TASK predicts that BaZrN2 in P4/nmm has a directionally averaged hole effective mass (harmonic mean) of 0.679 m0.